Relaxed structures from a DFT study of these cases:
- an O vacancy with added 2 H near the interface of amorphous La2O3 on amorphous SiO2
- an O vacancy near the interface of amorphous La2O3 on amorphous SiO2

They can include metastable forms and reference structures, such as a clean host or a free molecule. Learned potentials proposed many of the starting structures, and made any amorphous part.

A periodic cell (H2La36O123Si35, charge +1, net moment 1 μB), relaxed in r2SCAN:
196
Lattice="11 0 0 0 11 0 0 0 26.0342" pbc="T T T"
La 4.908 10.477 0.008
Si 1.331 3.9 0.085
O 5.674 8.118 0.276
O 0.887 8.222 0.298
La 1.304 0.842 0.424
O 7.384 10.825 0.561
O 9.934 0.464 0.821
La 8.698 2.996 0.808
O 2.709 3.366 0.838
O 0.088 3.288 0.929
La 10.303 6.474 0.91
O 3.005 10.384 1.026
La 2.777 7.154 1.355
O 5.981 3.345 1.595
O 8.761 5.007 2.21
O 5.367 10.67 2.423
La 7.232 9.078 2.52
O 0.88 6.164 2.6
O 9.517 8.403 2.635
La 6.436 5.415 2.788
O 1.227 0.851 2.855
O 8.505 2.037 2.905
O 4.104 5.892 2.923
La 10.036 0.062 3.277
La 2.73 4.024 3.264
La 6.248 1.672 3.44
O 2.607 8.352 3.396
La 3.133 10.629 3.379
O 6.368 7.563 4.066
O 3.768 2.234 4.214
La 9.638 3.991 4.228
La 0.2 7.636 4.264
O 7.899 10.29 4.429
O 6.852 4.052 4.522
O 1.018 3.817 4.806
O 10.212 1.751 4.998
La 3.985 7.312 4.993
O 0.277 9.918 5.045
La 1.409 1.646 5.543
O 3.615 5.088 5.602
O 9.933 5.861 5.649
O 6.175 1.401 5.797
O 3.139 10.522 5.831
La 7.432 8.477 6.127
O 1.772 7.483 6.205
La 8.472 1 6.326
La 5.306 3.624 6.258
La 1.515 5.161 6.805
O 5.267 8.195 6.934
La 1.362 9.643 7.071
La 4.942 10.819 7.321
O 1.592 2.729 7.585
O 8.698 3.052 7.559
O 7.395 10.353 7.56
O 10.529 0.282 7.797
La 8.841 5.592 7.862
O 6.313 5.017 8.038
O 8.771 7.902 7.957
O 5.039 2.142 8.231
O 10.982 5.097 8.636
O 2.843 10.835 8.651
O 2.97 5.415 8.787
La 10.59 2.61 8.995
La 4.892 6.689 9
La 9.246 9.883 9.182
La 7.034 2.895 9.302
La 3.083 2.268 9.407
H 5.45 10.116 9.911
O 5.01 9.231 9.955
O 8.891 1.342 10.089
O 8.526 4.556 10.126
La 1.354 5.715 10.448
O 0.304 8.927 10.449
O 1.226 3.353 10.679
La 2.533 9.724 10.755
O 6.173 6.661 11.147
O 3.196 7.237 11.063
O 2.8 0.97 11.338
O 4.117 3.762 11.544
O 8.584 9.68 11.468
O 6.613 2.633 11.642
La 6.488 8.817 11.848
La 8.047 5.281 12.143
La 8.488 1.106 12.254
Si 5.374 3.265 12.447
H 4.97 10.771 12.475
O 10.622 6.224 12.62
La 2.009 2.546 12.7
La 10.341 8.726 12.655
La 4.234 6.169 12.794
O 0.018 1.388 13.002
O 1.92 5.06 13.095
O 1.633 9.589 13.079
O 8.848 3.322 13.291
O 5.913 4.559 13.253
O 8.182 7.601 13.41
O 4.72 2.121 13.477
Si 4.83 0.527 13.745
Si 0.561 5.608 13.793
O 5.693 7.808 13.956
O 9.557 10.606 14.066
O 3.443 0.112 14.444
Si 10.641 0.73 14.444
Si 2.125 10.136 14.499
O 6.211 0.219 14.561
O 10.804 4.447 14.658
Si 7.154 7.729 14.669
Si 9.499 3.446 14.751
O 0.982 6.816 14.859
O 0.973 0.085 15.173
O 10.014 1.997 15.309
O 3.544 6.289 15.399
O 2.575 8.847 15.387
O 7.421 9.087 15.53
O 8.346 4.056 15.741
O 7.411 6.516 15.703
Si 2.252 7.309 15.734
Si 6.767 10.491 15.935
O 5.675 4.677 16.211
Si 7.267 5.076 16.396
Si 4.262 5.352 16.592
O 7.842 0.426 16.694
O 3.129 4.246 16.94
O 5.477 10.294 16.889
O 2.093 7.255 17.343
O 0.964 2.88 17.741
O 4.497 6.366 17.832
O 7.616 5.158 17.988
Si 8.29 1.158 18.063
O 9.897 1.33 18.161
O 7.571 2.599 18.215
Si 2.382 3.514 18.18
Si 3.353 7.394 18.379
O 3.921 8.886 18.439
Si 5.183 9.877 18.422
O 3.392 2.352 18.659
Si 10.762 2.552 18.785
Si 8.148 3.946 18.923
O 9.769 3.83 18.953
O 6.516 9.153 19.038
O 4.81 0.199 19.276
O 7.83 0.347 19.369
O 1.976 4.553 19.363
Si 3.75 1.282 19.814
O 2.906 6.941 19.836
Si 7.586 9.903 20.01
O 0.392 2.181 20.238
O 9.034 9.206 20.235
O 2.418 0.506 20.306
O 7.612 4.081 20.44
Si 2.528 5.532 20.522
O 4.394 2.143 21.034
Si 1.091 0.999 21.11
O 3.858 4.806 21.074
O 0.334 8.218 21.18
O 0.01 10.813 21.196
Si 10.243 9.403 21.322
O 6.804 10.101 21.405
O 1.497 5.936 21.715
Si 4.386 3.522 21.877
Si 7.436 3.836 22.02
Si 1.337 7.487 22.226
O 2.861 8.101 22.231
O 5.86 3.849 22.414
O 1.618 1.542 22.543
O 8.014 2.392 22.511
O 9.53 9.36 22.762
O 8.112 5.031 22.852
Si 6.293 10.095 22.902
O 4.737 9.704 23.126
O 3.467 3.352 23.204
Si 3.859 8.368 23.454
O 6.37 0.566 23.574
O 0.804 7.759 23.726
Si 2.435 2.2 23.78
O 4.909 7.201 23.82
O 7.156 9.049 23.782
Si 7.551 1.661 23.893
Si 8.736 8.703 23.976
O 8.954 7.128 24.113
Si 8.272 5.666 24.329
O 8.798 0.853 24.557
O 1.333 2.983 24.703
O 0.942 10.346 24.691
O 3.358 1.34 24.796
O 3.009 8.651 24.819
Si 1.304 8.828 24.906
O 6.975 2.692 24.969
O 6.82 5.923 25.057
O 9.185 4.874 25.349
Si 5.49 6.843 25.322
O 9.192 9.326 25.394
La 4.841 3.543 25.688
Si 8.822 10.847 25.876
O 1.33 5.48 25.953
O 4.474 5.811 26.03

A periodic cell (H2La36O123Si35, charge +2), relaxed in r2SCAN:
196
Lattice="11 0 0 0 11 0 0 0 26.0342" pbc="T T T"
Si 1.458 3.884 0.055
O 4.572 5.864 0.057
O 5.722 8.185 0.247
O 0.992 8.246 0.264
La 1.344 0.819 0.481
O 7.447 10.882 0.505
O 2.839 3.364 0.82
La 10.462 6.48 0.833
O 9.984 0.458 0.897
La 8.834 3.02 0.855
O 0.24 3.292 0.961
O 3.043 10.388 1.04
La 2.933 7.376 1.375
O 6.236 3.398 1.531
O 5.424 10.815 2.248
La 7.205 9.093 2.349
O 8.955 4.97 2.354
O 1.098 6.311 2.54
O 9.457 8.324 2.518
La 6.541 5.441 2.788
O 1.256 0.708 3.008
O 8.683 2.05 3.042
O 4.168 5.856 2.975
La 2.563 4.237 3.162
La 6.401 1.662 3.319
O 3.05 8.535 3.366
La 3.335 10.769 3.399
La 10.067 10.952 3.393
O 6.456 7.57 3.994
O 7.776 10.441 4.175
O 3.656 2.477 4.265
La 10.813 7.328 4.259
La 9.473 3.877 4.41
O 6.864 4.024 4.508
O 0.85 4.103 4.848
La 4.076 7.281 4.97
O 10.399 1.497 5.244
O 10.273 9.347 5.363
La 1.629 1.877 5.54
O 6.175 1.424 5.63
O 9.346 6.029 5.604
O 3.615 5.139 5.846
O 1.641 7.426 5.929
La 7.701 8.471 5.927
O 2.864 10.791 5.887
La 8.323 0.996 6.236
La 5.243 3.502 6.154
O 5.385 8.218 6.798
La 1.519 5.305 6.89
La 1.193 9.534 6.852
O 8.681 2.987 7.55
O 7.478 10.367 7.497
O 1.576 2.882 7.694
La 4.898 10.45 7.684
La 8.628 5.543 7.885
O 6.156 4.874 8.142
O 8.411 7.779 8.092
O 4.964 1.958 8.284
O 2.869 9.425 8.548
O 10.852 5.244 8.61
O 0.07 10.745 8.686
La 4.965 6.906 8.867
La 10.59 2.688 9.123
O 2.882 5.601 9.058
La 6.983 2.787 9.283
La 8.997 9.712 9.292
La 3.22 3.091 9.354
O 5.583 9.182 9.671
O 8.805 1.318 10.08
O 8.462 4.428 10.163
La 1.708 10.108 10.348
La 0.987 6.073 10.477
O 10.841 8.441 10.65
O 2.459 1.301 10.725
O 1.046 3.703 10.698
O 5.904 6.672 11.176
O 2.962 7.653 11.521
O 4.103 3.734 11.612
O 8.259 9.815 11.591
O 6.374 2.215 11.654
La 6.094 8.901 11.758
La 8.011 5.323 12.13
H 2.462 8.19 12.171
La 8.481 1.122 12.295
La 1.915 2.621 12.504
Si 5.338 3.119 12.489
O 10.546 6.195 12.703
La 4.233 6.027 12.827
La 10.066 8.663 12.81
O 10.966 1.386 12.853
O 1.467 9.552 12.902
O 1.893 5.077 13.128
O 6.025 4.417 13.157
O 8.854 3.37 13.261
O 8.007 7.513 13.331
O 4.529 2.224 13.628
Si 0.542 5.61 13.845
O 3.572 10.863 13.925
O 5.546 7.676 14.002
O 9.623 10.633 14.11
Si 2.148 10.099 14.242
Si 10.717 0.775 14.356
O 6.127 0.339 14.645
Si 4.591 0.937 14.618
Si 7.033 7.691 14.625
Si 9.495 3.471 14.733
O 10.802 4.454 14.714
O 1.159 0.218 14.943
O 0.94 6.833 14.893
O 10.067 2.018 15.226
O 2.555 8.852 15.207
O 7.378 9.123 15.335
O 3.504 6.276 15.383
O 8.323 4.057 15.713
O 7.412 6.552 15.719
Si 2.251 7.346 15.698
H 4.13 1.338 15.947
Si 6.787 10.493 15.916
O 5.671 4.709 16.166
Si 7.267 5.094 16.389
Si 4.262 5.382 16.582
O 7.895 0.383 16.679
O 5.542 10.213 16.911
O 3.155 4.273 16.971
O 2.137 7.382 17.309
O 1.026 2.862 17.741
O 4.524 6.426 17.788
Si 8.35 1.139 18.039
O 7.625 5.133 17.978
O 9.956 1.325 18.109
O 7.617 2.574 18.201
Si 2.434 3.501 18.2
Si 3.38 7.434 18.371
O 3.966 8.911 18.518
Si 5.254 9.864 18.466
O 3.472 2.351 18.645
Si 10.81 2.538 18.768
O 9.812 3.815 18.921
Si 8.189 3.927 18.909
O 6.583 9.133 19.078
O 4.907 0.219 19.277
O 7.915 0.324 19.347
O 2.021 4.502 19.412
Si 3.831 1.291 19.811
O 2.918 6.911 19.798
Si 7.678 9.893 20.013
O 0.427 2.155 20.224
O 9.123 9.19 20.226
O 2.494 0.515 20.287
O 7.681 4.079 20.438
Si 2.587 5.516 20.532
O 4.467 2.155 21.033
Si 1.163 0.994 21.095
O 3.934 4.817 21.086
O 0.422 8.204 21.154
O 0.099 10.795 21.203
Si 10.331 9.387 21.313
O 6.93 10.132 21.416
O 1.583 5.935 21.741
Si 4.463 3.528 21.885
Si 7.517 3.844 22.022
Si 1.43 7.498 22.208
O 2.954 8.118 22.2
O 5.94 3.855 22.423
O 1.705 1.543 22.522
O 8.107 2.404 22.51
O 9.622 9.329 22.756
O 8.19 5.041 22.867
Si 6.414 10.097 22.907
O 4.85 9.716 23.103
O 3.557 3.338 23.222
Si 3.946 8.396 23.424
O 6.508 0.556 23.606
O 0.897 7.804 23.704
Si 2.519 2.174 23.774
O 4.956 7.205 23.823
O 7.25 9.014 23.769
Si 7.674 1.681 23.906
Si 8.833 8.698 23.985
O 9.065 7.123 24.175
Si 8.34 5.672 24.346
O 8.943 0.907 24.577
O 1.413 2.938 24.707
O 0.995 10.394 24.702
O 3.44 1.304 24.784
O 3.092 8.734 24.777
Si 1.388 8.878 24.874
O 7.093 2.719 24.97
O 6.884 5.956 25.056
Si 5.557 6.884 25.322
O 9.229 4.875 25.393
O 9.278 9.359 25.39
La 4.982 3.61 25.678
O 1.433 5.46 25.907
La 4.918 10.575 25.947
Si 8.912 10.879 25.879

A periodic cell (H2La36O123Si35, charge +2), relaxed in r2SCAN:
196
Lattice="11 0 0 0 11 0 0 0 26.0342" pbc="T T T"
O 4.702 5.871 0.222
O 5.799 8.22 0.218
O 0.969 8.231 0.288
La 1.368 0.847 0.442
O 7.463 10.95 0.524
O 2.854 3.345 0.724
La 8.834 3.028 0.82
La 10.409 6.471 0.826
O 10.013 0.465 0.872
O 0.273 3.368 0.951
O 3.032 10.405 1.034
La 2.877 7.306 1.38
O 6.199 3.327 1.484
O 8.873 4.953 2.282
La 7.289 9.055 2.286
O 5.414 10.756 2.263
O 1.047 6.224 2.496
O 9.489 8.216 2.467
La 6.425 5.392 2.73
O 1.348 0.884 2.989
O 8.727 2.077 3.005
La 2.353 4.142 3.042
O 4.035 5.741 3.121
La 6.486 1.591 3.266
La 10.139 0.02 3.391
O 2.864 8.503 3.352
La 3.31 10.705 3.389
O 6.41 7.562 3.859
O 7.862 10.456 4.103
La 10.912 7.339 4.262
La 9.426 3.956 4.39
O 3.538 2.781 4.535
O 6.868 3.997 4.458
O 0.837 4.206 4.9
La 4.104 7.324 4.962
O 10.382 1.558 5.204
O 10.413 9.404 5.263
O 9.255 6.143 5.521
O 6.159 1.408 5.561
La 1.611 1.903 5.606
La 7.763 8.476 5.848
O 2.854 10.805 5.827
O 1.676 7.403 5.955
La 5.248 3.527 6.122
La 8.321 1.064 6.21
O 3.978 5.541 6.498
O 5.476 8.313 6.655
La 1.25 9.531 6.867
La 1.677 5.314 6.977
O 7.56 10.398 7.444
O 8.745 3.051 7.488
O 1.636 2.904 7.744
La 4.989 10.43 7.669
La 8.737 5.606 7.864
O 8.557 7.844 7.987
O 6.35 4.897 8.151
O 5.024 2.029 8.262
O 2.935 9.467 8.533
O 10.96 5.299 8.594
La 4.97 6.757 8.661
O 0.166 10.743 8.69
La 10.602 2.759 9.139
La 7.047 2.857 9.24
O 2.921 5.564 9.238
La 9.086 9.748 9.239
La 3.253 3.034 9.441
O 5.669 9.082 9.524
O 8.844 1.326 10.027
O 8.631 4.428 10.151
La 1.785 10.079 10.38
La 1.011 6.065 10.546
O 1.053 3.654 10.743
O 10.903 8.439 10.662
O 2.557 1.265 10.854
O 5.933 6.541 11.114
O 8.323 9.808 11.518
O 6.457 2.4 11.606
O 2.941 7.747 11.558
La 6.197 8.768 11.598
O 4.092 3.779 11.665
La 8.008 5.282 12.117
La 8.499 1.121 12.242
H 2.469 8.257 12.251
H 5.084 10.953 12.406
Si 5.366 3.189 12.494
La 1.911 2.622 12.584
O 10.512 6.191 12.735
La 4.218 6.063 12.779
La 10.066 8.671 12.798
O 10.977 1.375 12.942
O 1.455 9.604 12.971
O 1.871 5.101 13.12
O 6.001 4.465 13.237
O 8.841 3.34 13.257
O 7.994 7.515 13.297
O 4.618 2.14 13.546
Si 4.82 0.548 13.745
Si 0.516 5.593 13.862
O 5.53 7.739 13.923
O 9.498 10.649 14.068
O 3.407 0.003 14.245
Si 10.621 0.741 14.415
Si 2.048 10.099 14.374
O 6.162 0.271 14.603
Si 7.003 7.695 14.584
Si 9.466 3.445 14.736
O 10.806 4.39 14.695
O 0.908 6.788 14.937
O 0.965 0.092 15.103
O 9.98 1.991 15.274
O 2.514 8.815 15.254
O 3.5 6.269 15.385
O 7.357 9.076 15.382
O 8.303 4.062 15.697
O 7.337 6.52 15.654
Si 2.226 7.305 15.725
Si 6.751 10.461 15.916
O 5.638 4.667 16.184
Si 7.227 5.08 16.364
Si 4.238 5.358 16.584
O 7.849 0.352 16.694
O 5.481 10.219 16.883
O 3.108 4.265 16.956
O 2.114 7.329 17.336
O 0.994 2.854 17.735
O 4.502 6.389 17.803
Si 8.314 1.125 18.039
O 7.604 5.133 17.951
O 9.921 1.312 18.106
O 7.585 2.565 18.184
Si 2.401 3.496 18.191
Si 3.367 7.407 18.384
Si 5.225 9.857 18.438
O 3.951 8.887 18.513
O 3.448 2.353 18.635
Si 10.775 2.528 18.756
O 9.779 3.807 18.909
Si 8.157 3.923 18.882
O 6.57 9.14 19.035
O 4.881 0.208 19.259
O 7.899 0.327 19.368
O 1.995 4.5 19.406
Si 3.809 1.283 19.789
O 2.907 6.908 19.822
Si 7.647 9.884 20.004
O 0.396 2.151 20.213
O 9.088 9.175 20.244
O 2.469 0.509 20.26
O 7.64 4.072 20.41
Si 2.563 5.505 20.533
O 4.45 2.139 21.017
Si 1.138 0.984 21.068
O 3.913 4.803 21.077
O 0.403 8.193 21.176
O 0.078 10.783 21.175
Si 10.31 9.378 21.314
O 6.863 10.094 21.396
O 1.561 5.918 21.748
Si 4.449 3.513 21.865
Si 7.498 3.832 21.994
Si 1.41 7.478 22.227
O 2.942 8.084 22.239
O 5.923 3.842 22.415
O 1.684 1.528 22.496
O 8.089 2.389 22.475
O 8.181 5.034 22.828
O 9.623 9.348 22.77
Si 6.394 10.058 22.903
O 3.543 3.325 23.205
O 4.841 9.665 23.154
Si 3.926 8.351 23.472
O 6.514 0.519 23.598
Si 2.499 2.161 23.741
O 0.878 7.785 23.724
O 7.243 8.966 23.737
Si 7.671 1.662 23.874
O 4.905 7.138 23.895
Si 8.827 8.691 23.981
O 9.077 7.117 24.163
Si 8.356 5.659 24.306
O 8.949 0.905 24.552
O 1.381 2.938 24.657
O 0.977 10.372 24.713
O 3.409 1.283 24.752
O 3.072 8.704 24.82
O 7.091 2.709 24.93
Si 1.369 8.857 24.896
O 6.906 5.94 25.034
O 9.255 4.848 25.332
Si 5.603 6.881 25.364
O 9.228 9.358 25.399
La 4.998 3.611 25.616
O 1.498 5.486 25.859
Si 8.918 10.899 25.87
Si 1.471 3.908 26.017
La 4.92 10.57 25.96

A periodic cell (H2La36O123Si35, charge +2), relaxed in r2SCAN:
196
Lattice="11 0 0 0 11 0 0 0 26.0342" pbc="T T T"
La 4.902 10.445 0.045
Si 1.367 3.877 0.052
O 4.63 5.754 0.094
O 5.747 8.101 0.294
O 0.938 8.171 0.352
La 1.333 0.853 0.462
O 7.414 10.813 0.595
La 8.719 2.958 0.742
O 9.975 0.423 0.826
O 2.737 3.335 0.815
O 0.122 3.307 0.922
La 10.339 6.398 0.851
O 3.023 10.458 1.114
La 2.814 7.015 1.372
O 6.072 3.218 1.531
O 8.752 4.974 2.168
La 7.234 8.957 2.449
O 5.385 10.539 2.458
O 0.904 6.086 2.57
O 9.528 8.379 2.62
La 6.422 5.266 2.744
O 8.584 2.014 2.84
O 1.294 0.927 2.974
O 4.075 5.694 2.963
La 10.033 0.004 3.277
La 2.668 3.79 3.271
La 6.335 1.518 3.393
O 2.723 8.281 3.397
La 3.136 10.597 3.468
O 6.4 7.448 4.028
O 4.039 2.211 4.114
La 9.592 3.883 4.176
La 0.199 7.578 4.172
O 7.912 10.26 4.407
O 6.915 3.947 4.537
O 0.944 3.642 4.827
La 4.021 7.097 4.941
O 0.364 9.842 4.947
O 10.054 1.627 5.061
La 1.201 1.47 5.722
O 3.539 4.908 5.661
O 9.97 5.756 5.654
O 6.171 1.255 5.818
La 7.454 8.484 6.046
La 5.26 3.408 6.139
O 1.79 7.331 6.066
O 2.995 10.734 6.086
La 8.376 0.958 6.432
La 1.351 5.096 6.696
O 5.345 8.084 6.896
La 1.351 9.36 7.066
O 8.638 3.045 7.612
La 4.884 10.647 7.563
O 1.485 2.762 7.68
O 7.335 10.265 7.698
O 10.615 0.18 7.835
La 8.769 5.585 7.774
O 8.909 7.91 7.816
O 6.074 4.892 8.123
O 4.971 1.961 8.314
O 10.86 5.196 8.604
O 3.114 9.261 8.6
O 2.84 5.403 8.853
La 4.72 6.737 8.871
La 10.545 2.685 9.116
La 9.269 9.822 9.18
La 6.957 2.931 9.3
La 3.144 2.982 9.309
O 8.834 1.346 10.103
O 8.474 4.546 10.121
La 1.134 6.025 10.401
O 0.207 8.714 10.51
O 5.032 10.341 10.537
H 5.01 0.291 10.718
O 1.118 3.664 10.681
La 2.481 9.755 10.734
O 2.547 1.181 10.787
O 6.175 6.877 10.977
O 3.235 7.354 11.112
O 4.131 3.784 11.518
O 8.46 9.794 11.494
O 6.397 2.263 11.646
La 6.381 8.883 11.85
La 8.098 5.414 12.095
La 8.508 1.166 12.289
Si 5.362 3.216 12.431
La 1.975 2.577 12.49
O 10.637 6.281 12.605
La 10.27 8.766 12.712
La 4.196 6.138 12.753
O 10.978 1.478 12.921
O 6.044 4.553 13.028
O 1.535 9.648 13.039
O 1.931 5.095 13.113
O 8.841 3.415 13.23
O 8.156 7.611 13.382
O 4.577 2.338 13.606
Si 0.576 5.667 13.79
O 5.666 7.74 13.91
O 3.542 0.04 14.093
O 9.641 10.672 14.089
Si 10.697 0.841 14.403
Si 2.155 10.211 14.4
O 6.158 0.427 14.649
Si 7.121 7.748 14.635
Si 4.649 1.098 14.662
Si 9.477 3.538 14.706
O 10.767 4.55 14.653
O 0.98 6.906 14.829
O 1.109 0.294 15.066
O 10.013 2.088 15.246
O 2.563 8.947 15.341
O 7.379 9.189 15.344
O 3.527 6.368 15.368
O 8.3 4.127 15.676
O 7.41 6.614 15.746
Si 2.252 7.405 15.708
Si 6.772 10.548 15.923
H 4.292 1.589 15.992
O 5.653 4.763 16.13
Si 7.246 5.14 16.379
Si 4.24 5.423 16.559
O 7.884 0.381 16.732
O 3.121 4.309 16.915
O 5.488 10.264 16.866
O 2.103 7.356 17.318
O 0.979 2.918 17.729
O 4.491 6.423 17.805
O 7.586 5.151 17.969
Si 8.329 1.153 18.083
O 9.933 1.346 18.146
O 7.589 2.589 18.177
Si 2.397 3.557 18.161
Si 3.351 7.444 18.378
Si 5.21 9.901 18.424
O 3.938 8.927 18.475
O 3.423 2.395 18.61
Si 10.78 2.581 18.775
O 9.767 3.846 18.927
Si 8.143 3.94 18.897
O 6.556 9.191 19.019
O 4.849 0.254 19.23
O 7.886 0.369 19.412
O 2.002 4.574 19.363
Si 3.774 1.324 19.77
O 2.899 6.964 19.824
Si 7.614 9.915 20.027
O 2.44 0.543 20.246
O 0.409 2.211 20.23
O 9.052 9.201 20.262
O 7.602 4.05 20.413
Si 2.541 5.556 20.527
O 4.405 2.179 20.998
Si 1.118 1.012 21.075
O 3.873 4.84 21.093
O 0.365 8.231 21.219
O 0.041 10.822 21.153
Si 10.275 9.419 21.332
O 6.795 10.083 21.404
O 1.509 5.944 21.724
Si 4.401 3.538 21.87
Si 7.452 3.807 21.998
Si 1.359 7.486 22.263
O 2.894 8.075 22.279
O 5.879 3.844 22.411
O 1.655 1.514 22.52
O 8.027 2.355 22.478
O 8.152 5.003 22.811
O 9.579 9.408 22.783
Si 6.322 10.05 22.915
O 3.49 3.331 23.2
O 4.775 9.657 23.181
Si 3.887 8.329 23.507
O 6.411 0.517 23.592
Si 2.461 2.167 23.766
O 0.839 7.757 23.77
O 7.2 8.983 23.752
Si 7.582 1.631 23.871
O 4.91 7.141 23.881
Si 8.786 8.683 23.961
O 9.045 7.107 24.053
Si 8.344 5.652 24.275
O 8.823 0.843 24.579
O 1.35 2.942 24.689
O 3.384 1.313 24.788
O 0.979 10.325 24.769
O 7.008 2.689 24.918
O 3.05 8.636 24.881
O 6.918 5.943 25.034
Si 1.342 8.805 24.967
O 9.255 4.842 25.288
Si 5.574 6.812 25.352
O 9.196 9.293 25.402
La 4.879 3.478 25.656
O 1.394 5.455 25.9
Si 8.848 10.819 25.888

A periodic cell (H2La36O123Si35, charge +2), relaxed in r2SCAN:
196
Lattice="11 0 0 0 11 0 0 0 26.0342" pbc="T T T"
Si 1.335 3.894 0.086
O 4.513 5.814 0.056
O 5.692 8.131 0.298
O 0.878 8.208 0.305
La 1.293 0.843 0.435
O 7.377 10.835 0.567
O 9.926 0.467 0.838
La 8.692 2.987 0.798
O 2.71 3.358 0.844
O 0.087 3.307 0.942
La 10.312 6.438 0.883
O 2.998 10.401 1.042
La 2.769 7.15 1.356
O 5.984 3.329 1.591
O 8.748 5.008 2.212
O 5.366 10.668 2.435
La 7.213 9.075 2.496
O 0.877 6.16 2.595
O 9.503 8.456 2.672
La 6.412 5.402 2.759
O 1.216 0.862 2.911
O 8.499 2.038 2.91
O 4.078 5.87 2.949
La 10.009 0.051 3.291
La 2.696 4.007 3.258
La 6.245 1.671 3.43
O 2.598 8.358 3.402
La 3.134 10.629 3.381
O 6.365 7.556 4.054
O 3.792 2.267 4.239
La 9.592 3.978 4.23
La 0.175 7.628 4.248
O 6.832 4.047 4.522
O 7.869 10.287 4.479
O 0.982 3.817 4.819
O 10.154 1.743 5.042
La 3.973 7.284 4.975
O 0.224 9.899 5.074
La 1.362 1.643 5.542
O 3.593 5.081 5.649
O 9.902 5.858 5.677
O 6.158 1.388 5.819
O 3.065 10.578 5.852
La 7.423 8.477 6.089
La 5.28 3.594 6.233
O 1.75 7.473 6.203
La 8.432 0.977 6.367
La 1.49 5.162 6.803
O 5.264 8.18 6.887
La 1.331 9.618 7.06
La 4.889 10.825 7.319
O 1.571 2.72 7.616
O 8.673 3.048 7.591
O 7.322 10.337 7.676
O 10.508 0.27 7.84
La 8.837 5.608 7.855
O 8.756 7.912 7.965
O 6.312 5.01 8.05
O 5.033 2.106 8.286
O 10.969 5.115 8.671
O 2.853 10.758 8.71
O 2.944 5.472 8.821
La 4.919 6.702 8.947
La 10.562 2.614 9.006
H 6.239 9.458 9.043
La 9.253 9.876 9.204
La 7.013 2.946 9.317
La 3.059 2.253 9.423
O 5.503 9.225 9.65
O 8.845 1.34 10.103
O 8.509 4.536 10.174
La 1.359 5.723 10.439
O 0.249 8.957 10.512
O 1.211 3.372 10.692
La 2.459 9.729 10.789
O 6.213 6.644 11.147
O 3.339 7.381 11.085
O 2.764 0.965 11.365
O 4.111 3.719 11.509
O 8.449 9.777 11.487
O 6.462 2.299 11.634
La 6.422 8.772 11.796
La 8.101 5.348 12.171
La 8.541 1.15 12.294
Si 5.353 3.177 12.41
H 5.07 10.902 12.459
O 10.612 6.264 12.636
La 1.987 2.571 12.714
La 10.28 8.757 12.7
La 4.265 6.121 12.775
O 10.994 1.403 13.004
O 5.993 4.48 13.115
O 1.925 5.105 13.056
O 1.569 9.576 13.106
O 8.838 3.342 13.287
O 8.142 7.648 13.387
O 4.628 2.171 13.542
Si 4.846 0.58 13.77
Si 0.57 5.632 13.786
O 5.659 7.783 13.934
O 9.588 10.611 14.105
O 3.487 0.019 14.392
Si 10.661 0.751 14.467
Si 2.122 10.123 14.505
O 6.227 0.304 14.585
O 10.833 4.43 14.612
Si 9.505 3.465 14.747
Si 7.118 7.755 14.658
O 0.974 6.809 14.876
O 1.025 0.149 15.166
O 10.01 2.015 15.308
O 3.54 6.284 15.384
O 2.545 8.844 15.408
O 7.372 9.121 15.498
O 8.367 4.102 15.727
O 7.415 6.543 15.681
Si 2.251 7.299 15.747
Si 6.761 10.532 15.95
O 5.684 4.698 16.161
Si 7.271 5.104 16.388
Si 4.267 5.352 16.581
O 7.861 0.421 16.719
O 3.145 4.238 16.931
O 5.462 10.34 16.889
O 2.107 7.233 17.354
O 0.965 2.899 17.744
O 4.515 6.364 17.818
O 7.606 5.171 17.979
Si 8.297 1.17 18.087
O 9.903 1.347 18.175
O 7.574 2.613 18.207
Si 2.389 3.524 18.181
Si 3.375 7.39 18.381
O 3.934 8.885 18.416
Si 5.181 9.893 18.42
O 3.392 2.36 18.667
Si 10.764 2.575 18.794
O 9.765 3.851 18.95
Si 8.144 3.961 18.921
O 6.528 9.178 19.013
O 4.799 0.201 19.288
O 7.831 0.371 19.398
O 1.99 4.579 19.351
Si 3.74 1.286 19.823
O 2.948 6.948 19.846
Si 7.584 9.913 20.014
O 0.395 2.21 20.248
O 9.031 9.216 20.241
O 2.403 0.514 20.303
O 7.603 4.091 20.437
Si 2.536 5.544 20.525
O 4.383 2.139 21.048
Si 1.081 1.013 21.112
O 3.849 4.801 21.092
O 0.347 8.245 21.182
O 10.99 10.838 21.199
Si 10.242 9.418 21.325
O 6.782 10.076 21.402
O 1.495 5.954 21.706
Si 4.381 3.518 21.889
Si 7.433 3.844 22.018
Si 1.34 7.501 22.226
O 2.87 8.104 22.249
O 5.857 3.846 22.421
O 1.618 1.541 22.548
O 8.018 2.404 22.513
O 8.102 5.046 22.848
O 9.535 9.361 22.769
Si 6.298 10.081 22.908
O 3.471 3.346 23.225
O 4.744 9.698 23.168
Si 3.859 8.362 23.479
O 6.387 0.555 23.572
O 0.804 7.766 23.729
Si 2.433 2.19 23.787
O 7.163 9.03 23.781
Si 7.554 1.665 23.89
O 4.899 7.19 23.857
Si 8.745 8.7 23.983
O 8.975 7.125 24.138
Si 8.278 5.666 24.327
O 8.803 0.872 24.574
O 1.329 2.967 24.716
O 0.937 10.346 24.716
O 3.354 1.329 24.806
O 3.004 8.65 24.843
Si 1.298 8.825 24.916
O 6.966 2.69 24.968
O 6.836 5.931 25.075
O 9.189 4.855 25.338
Si 5.508 6.848 25.351
O 9.187 9.334 25.402
La 4.841 3.545 25.674
O 1.346 5.474 25.946
Si 8.818 10.853 25.882
La 4.894 10.49 26.03
